Calculated properties

Pb2AuI7 (P-1), (100) surface, 8.6 Å film; DFT-HSE06; ionization energy: 6.6 eV
LaScO3 (P-6m2), (11-20) surface, 17.8 Å film; TPSS; ionization energy: 4.8 eV
Rb2MoO2S2 (C2/c), (001) surface, 4.2 Å film; optB88-vdW; ionization energy: 5.5 eV
InGaAlAs3 (P3m1), (11-20) facet, 6.2 Å film; PBEsol+D3(BJ); ionization energy: 5.1 eV
CdHg4STe4 (Imm2), (010) surface, 11.3 Å film; TASK; ionization energy: 5.1 eV
CdZn2S3 (R3m), (11-20) facet, 5.8 Å film; DFT-HSE06; ionization energy: 6.7 eV
CdZnS2 (Pmn21), (100) facet, 3.9 Å film; DFT-r2SCAN; ionization energy: 6.4 eV
BaCu2Sb2Se6 (P-1), (010) surface, 20.4 Å film; HISS; ionization energy: 6.1 eV
Hf2PtSe3Te3 (Cm), 2D sheet, 2 layers; HSE12s (remark: doubtful: this k-mesh is coarse for a metal); ionization energy: 5.1 eV
HgZnSeTe (Pmn21), (100) surface, 6.4 Å film; DFT-HSE06; ionization energy: 5.8 eV
MgSnSi2O6, neutral vacant oxygen site (next to 1 Mg and 2 Si) in a sheet, 30-atom cell; DFT-HSE06 (remark: doubtful); ionization energy: 3.7 eV
Cd3Hg2SeTe4 (R3m), (11-20) facet, 6.8 Å film; BEEF-vdW; ionization energy: 5.4 eV